First-principles data

The band of the symmetric C-H stretch of CH3 bonded to C (one mode per cell) at the reacting site before the step O-H* + O-Ru(EtCp)* → (O)2Ru* + EtCpH (earlier: Ru(EtCp)(dmpd) binds at O-H and loses dmpd as Hdmpd; dmpd = 2,4-dimethylpentadienyl) on amorphous SiO2 with 4.1 OH per nm² (1.5 nm² cell) was studied in r²SCAN+rVV10 (remark: not checked against measurements; one small patch, and a learned potential made the glass), where its infrared intensity (per cell, field normal to the surface) equals 5.9 km/mol.